First-principles data

Compound  Space group  System  Functional  Remark  Result
amorphous 1:1:4 indium-gallium-zinc oxide  -  O atom (bonded to 1 Ga and 3 Zn; 3.86 Å from the defect) at interstitial H (charge -1; as H on metal; nearest metals Ga at 1.6 Å, Zn at 2.6 Å, Zn at 2.9 Å, Zn at 3.0 Å and Zn at 3.0 Å)  HSE06 on r²SCAN geometries  such values missed their lab check; a learned potential made the glass; usually not the lowest form at this charge; the sign means little, as η is near 1  C_Q(¹⁷O) -2.69 MHz
H-passivated Ge(001)-(2×1)  -  reaction SiCl2(g) + H* → SiHCl2* (insertion in a surface bond) at a surface Sn atom next to Ge, 2.56 nm² cell  RPBE//r²SCAN+rVV10  not checked against measurements  adsorption energy prior to reaction, negative for binding 0.02 eV; reaction energy with the separated reactants as the zero of energy, to the product -1.35 eV
AlN  P63mc  wurtzite structure, in compression along [10-10], other stresses relaxed  r2SCAN meta-GGA  -  σ_true (compression positive) at compressive strain ε = 0.8% 2.82 GPa; σ_true (compression positive) at compressive strain ε = 2% 7.01 GPa; σ_true (compression positive) at compressive strain ε = 4% 13.9 GPa; σ_true (compression positive) at compressive strain ε = 6% 20.5 GPa; σ_true (compression positive) at compressive strain ε = 8% 26.2 GPa; σ_true (compression positive) at compressive strain ε = 10% 31.0 GPa
pristine CoSi2(111) terminated by a complete Si–Co–Si triple layer  -  Cl atom (in Cl3Ti; bonded to Ti, and to Si of the surface; one of 2 alike) of reacted TiCl4 (split into Cl3Ti (on Co and Si) and Cl (on Co and Si)), coverage 0.91 per nm²  r²SCAN ΔSCF on r²SCAN+rVV10 geometries  not checked against measurements; other products may be lower  ΔEB(Cl 2p3/2) relative to Ti-bonded Cl in TiCl4 gas with the surface's pre-adsorption work function added -2.03 eV; Cl 2p3/2 XPS shift due to initial-state effects, relative to Ti-bound Cl in TiCl4 vapor, after adding the work function of the surface without adsorbate 0.48 eV; final-state contribution to the Cl 2p3/2 core-level shift relative to Cl bonded to Ti in gas-phase TiCl4, with the work function of the adsorbate-free surface added -2.51 eV
gas-phase dissociation SiF2(OMe)⁺ → SiF(OMe)⁺ + F  -  -  ωB97M-V//ωB97X-D3(BJ)  not checked against measurements  0 K dissociation energy 6.09 eV
amorphous In-Ga-Zn oxide (In:Ga:Zn = 2:3:1)  -  Zn atom (bonded to 4 O; 2.27 Å from the defect) at an O vacancy (charge +2; the missing O was bonded to 1 In, 2 Ga and 1 Zn; nearest metals Ga at 1.9 Å, Ga at 2.2 Å, Zn at 2.3 Å, In at 2.7 Å and Ga at 3.0 Å)  HSE06 on r²SCAN geometries  such values missed their lab check; a learned potential made the glass  electric quadrupole interaction constant C_Q(⁶⁷Zn) -32.5 MHz
single O2 molecule in an interstitial position in low-density (5.53 g/cm³) amorphous InGaZnO4  -  at a site beside a void where it rests at charge 0 as a triplet O2 molecule, with O bonded to no metal, and O bonded to no metal  HSE06 (relaxed in HSE06)  a learned potential made the glass; not checked against measurements, and a related check on crystals missed; one site in one model; the glass itself moved as HSE06 relaxed it  effective U of the defect 0.37 eV
aqueous Si–N hydrolysis of the Si(NH2)2(OH)-NHSiH3 cluster model of SiN_x with water as the attacking species  -  3 further explicit waters, in pure water, associative path  LC-ωPBE-D3(BJ)/SMD//B3LYP-D4  this method missed its lab check; in ωB97M-V/SMD it lies below a neighboring minimum, so is no barrier from that side  ΔG(TS2, 2 H transfers) vs. separated reactants at 25 °C 47.7 kJ/mol; fourth transition-state free energy with respect to infinitely separated reactants (hydrogen transfer, 25 °C) 21.5 kJ/mol
the reaction cyclo[CH(O)CHCH2CHCHCH]* → cyclo[CH(O)CHCHCHCHCH]* + H* on Ir(111)  -  -  harmonic transition-state theory on rev-vdW-DF2  this method missed its lab check on barriers  log10 kf(200 °C) in s⁻¹ 7.7; log10 kf(300 °C) in s⁻¹ 8.7; log10 kf(400 °C) in s⁻¹ 9.4; log10 of the reverse rate constant in s⁻¹ at 300 °C, per site at unit coverages 5.0
rutile TiO2 with 1 P for Ti and 1 N for O in 8 formula units  -  lowest arrangement found, stress-free, space group P1  DFT (PBEsol)  not checked against measurements  lowest Γ-point optical phonon frequency (24-atom cell, no LO-TO splitting) 97 1/cm; maximum optical phonon frequency at Γ (24-atom cell, LO–TO splitting neglected) 994 1/cm
substrate-free Hf0.5Zr0.5O2 film with a thickness of 6 cation layers, cut parallel to the (001) plane of the polar Pca21 crystal  -  polar axis c, Hf and Zr in alternate planes, 1×2 cell, with 2 × (OH⁻ added on the positive face and H⁺ added on the negative face), doped with 2 N for O and 1 O vacancy per 53 Å² cell, dopants in the middle layers  LDA on r²SCAN+rVV10 geometries  not checked against measurements; includes the doped film's leaving its phase; sensitive to the arrangement of H; its sign can depend on which middle layer the dopants took  ΔE_vac(doped) − ΔE_vac(undoped) with ΔE_vac taken as positive minus negative polar face -1.75 eV
Ru at the Mo(110)/α-Al2O3(0001) coincidence interface with Al-terminated α-Al2O3  -  one solute atom per 0.77 nm², matched at 11:4 surface cells, rotated by 7.1°, Al2O3 strained by 2.4% and -3.9%  DFT (PBEsol)  not checked against measurements; an idealized interface, with no sites tried inside the Al2O3; the cell's two interfaces act on each other across the thin layer  lowest segregation energy, referenced to a substitutional site in bulk Mo (negative values favour segregation) -0.84 eV
rutile-phase TiO2  -  (101) film strained 25% of the way to the lattice of MoO2, space group P1  DFT (PBEsol)  not checked against measurements; its symmetry isn't settled  deformation energy vs. the unstressed lattice 6.0 meV per formula unit; mean in-plane stress (positive for tension) 3.0 GPa; strain applied to the film plane via the basal-plane lattice parameter (tension positive) 1.37 %; in-plane film strain due to the mismatch in c (positive if tensile) -1.41 %
bixbyite diindium trioxide  Ia-3, No. 206  V_In–Be_In, in the lowest form on its migration path  DFT (PBEsol)  the pair may not be bound; a rival form or path lies close; not checked against measurements  lowest principal value of the force dipole tensor at defect charge q = -4, Fermi level at the top of the valence band (positive when it dilates the crystal) 0.3 eV; intermediate principal component of the defect elastic dipole in charge state -4, Fermi energy at the valence-band maximum, positive for a defect that expands the host 4.2 eV; maximum principal elastic dipole, charge -4, EF − E_VBM = 0 (positive for expansion) 7.5 eV
layered hexagonal (held flat) Al0.75Sc0.25N with Y on 16.7% of the cation sites  -  clamped to the wurtzite phase's (0001) plane at +2% biaxial strain, one quasi-random Al28Sc12Y8N48 cell  DFT (PBEsol)  not checked against measurements  energy relative to the wurtzite film 100.6 meV per formula unit
4-atom silver nucleus on the clean TaC(100) surface  -  unreacted with the surface  r²SCAN+rVV10  this method missed its lab check  energy of the heaped or upright form less the flat-lying form 0.53 eV
CN adsorbed on the Al/Ir-terminated IrAl(110) surface  -  -  rev-vdW-DF2  this method missed its lab check  formation energy relative to CH4(g), NH3(g) and H2(g) 2.17 eV
cyclo-C(CHCH3)CHCHCHCH adsorbed on Rh(111)  -  -  optB88-vdW//rev-vdW-DF2  the same calculation in rev-vdW-DF2 missed its lab check  ΔE_ads (negative for stable adsorption) -3.50 eV; E_form using CH4 gas and H2 gas as references 4.72 eV
W on Zr's site in free-standing monolayer 1T-ZrSe2  -  -  HSE06 hybrid DFT  not checked against measurements  formation energy when neutral (from bcc W and hcp Zr) 4.44 eV
bare Ru(0001)  -  O atom (in C5H7O2; bonded to C, and to Ru of the surface; O-C 1.31 Å, O-surface Ru 2.03 Å) of the adsorbed product of the step Cu(acac)2 → Cu(acac)* + acac*, coverage 0.99 per nm²  r²SCAN ΔSCF on r²SCAN+rVV10 geometries  its lab check passed, but had no case like this; the product may have lower forms  O 1s XPS peak position on a Fermi-referenced binding-energy scale calibrated with one measured line 530.54 eV
α-quartz silicon(IV) oxide  -  C_O–B_Si, charge 0, C1 symmetry, local vibrational mode: the 2nd highest of 3, shared by the defect's C and B  PBEsol at r²SCAN's lattice  its lab check passed, but had no case like this  harmonic vibrational frequency 1334 1/cm
zinc monoxide  P6_3mc, No. 186  wurtzite structure, in shear on (11-22) along [-1-123], other stresses relaxed  r2SCAN meta-GGA  this method missed its lab check  ideal shear strength (first maximum of the true stress) 7.65 GPa; ratio of ideal shear strength to shear modulus 0.159
amorphous In-Ga-Zn oxide (In:Ga:Zn = 2:1:3)  -  Zn atom (neighbours O at 1.90, 1.94 and 2.09 Å; H at 1.70 Å; nearest metal In at 3.04 Å; 1.7 Å from the defect) at an O vacancy holding one H (charge 0; as H on metal; the missing O was bonded to 2 In and 1 Zn; nearest metals Zn at 1.8 Å, In at 2.1 Å, In at 2.3 Å, In at 3.4 Å and Zn at 3.4 Å)  LAK on r²SCAN geometries  not checked against measurements; a learned potential made the glass; it may ionize in a larger cell; the isotropic part lacks core polarization; this form is never the stable one in HSE06  isotropic ⁶⁷Zn hyperfine coupling constant 41.9 MHz; principal ⁶⁷Zn hyperfine coupling constant of smallest magnitude 38.9 MHz; intermediate-magnitude principal value of the ⁶⁷Zn hyperfine tensor 39.9 MHz; largest-magnitude principal value of the ⁶⁷Zn hyperfine tensor 46.8 MHz
amorphous HfO2 with 6.7 OH per nm²  -  tricarbonyl(trimethylenemethane)ruthenium adsorbed on a full inhibitor layer of bis(dimethylamino)dimethylsilane (bound by SiMe2(NMe2)2 + H* → SiC4H12N* + C2H7N; 1.7 per nm²), 1.19 nm² cell, gas at 10 Pa  transition-state theory on r²SCAN+rVV10  not checked against measurements; one patch of a glass that a learned potential made; with estimated vibrations  log10(equilibrium coverage) of the molecularly adsorbed species at 250 °C, as a fraction of sites and with reactions neglected -9.3
Si0.5Ge0.5(100)-(2×1), with one Cl on each dimer atom  -  reaction B2H6 → B2H5* + H*, 1.22 nm² cell, gas at 10 Pa  transition-state theory on optB88-vdW//r²SCAN+rVV10  r2SCAN+rVV10 missed its lab check on sticking probabilities; a lower path may exist; one random arrangement of the alloy; the product can fall back, so it assumes a further step that takes 1 s; with estimated vibrations  log10 of the site-normalised net rate (s⁻¹) at 150 °C, parallel reactions not considered -18.9; log10 of the site-normalised net rate (s⁻¹) at 250 °C, parallel reactions not considered -17.6; log10 of the site-normalised net rate (s⁻¹) at 350 °C, parallel reactions not considered -16.7; log10 of the site-normalised net rate (s⁻¹) at 450 °C, parallel reactions not considered -16.1
zinc-blende GaP  F-43m  interstitial Cu  HSE06 hybrid DFT  a lower state may be missing; a less sure level; may be too deep; less sure for a partly filled d or f shell; this method missed its lab check  trap level Et − Ev (+1/0) 2.10 eV; trap depth Ec − Et (+1/0) 0.16 eV
hydrogenated amorphous silicon carbon nitride (SiCN:H) with 39 at.% H (model composition Si36N22C28H54)  -  one Ar atom, at one cell's bottleneck, centred 2.02 Å from the nearest atom of the undisturbed glass, closest contact Ar to H 2.22 Å  r²SCAN+rVV10  the glass is a bond-switching model  hop length d over the migration barrier 6.8 Å; max. net displacement of a matrix atom in the diffusion jump 0.5 Å; energy barrier for that single jump from its higher-energy side at coarser settings 0.49 eV; hopping barrier for that one jump from its deeper minimum, using coarser settings 0.68 eV
LaGeI  P-3m1, No. 164  r2SCAN structure  LAK  without dispersion, so weakly bound layers or chains may lie too far apart  Sharvin conductance per unit area through the (0001) plane 0.0240 ×10¹⁵ S/m²; Sharvin conductance per unit area through the (10-10) plane 0.251 ×10¹⁵ S/m²; Sharvin conductance per unit area through the (11-20) plane 0.261 ×10¹⁵ S/m²; Sharvin conductance per unit area through the (10-11) plane 0.239 ×10¹⁵ S/m²
reaction Ti(CH3)(Cp)* → Ti(Cp)* + CH3* on N/Ti-terminated TiN(100)  -  -  optB88-vdW//rev-vdW-DF2  this method puts whole depositions too far uphill  ΔEr (each adsorbed species calculated separately) 1.13 eV
gas-phase conversion of SiCl4 to SiCl3OCHO via protonolysis by HCOOH with release of HCl  -  -  ωB97X-D3(BJ)  -  Si-O distance (new bond, first product) 1.66 Å; BO_Mayer(Si–O) of the new bond in product 1 1.15; Hirshfeld charge q(Si) in the first product 0.41 e; H-Cl distance (new bond, second product) 1.28 Å; Mayer bond index for the H-Cl bond formed in the second product 0.99
GaN/SiO2 heterostructure formed on the polar surfaces of GaN  -  N atom (bonded to 4 Ga at 1.90 to 2.01 Å; 5.2 Å from the defect's centre; 0.7 Å into the GaN from the interface at the N face (000-1) of GaN) at an N vacancy (charge -1; 5.9 Å into the GaN from the interface at the N face (000-1) of GaN) in a stack  r²SCAN ΔSCF on HSE06 geometries  atoms' shifts narrowly missed their lab check; one small model of the interface  N 1s core-level shift (CLS) from the mean binding energy inside the GaN in the absence of the defect -0.45 eV
gaseous [Mo(OMe)5]2  -  -  PBE0-D3(BJ)  a ground state's spin is unsure  shortest centre–ligand Mo–O bond length 1.872 Å; longest Mo-O bond length, centre to ligand 2.120 Å; IAO atomic charge at the Mo centre 1.75 e; q_Bader(Mo), central atom 2.65 e; through-space distance between the two central atoms 3.300 Å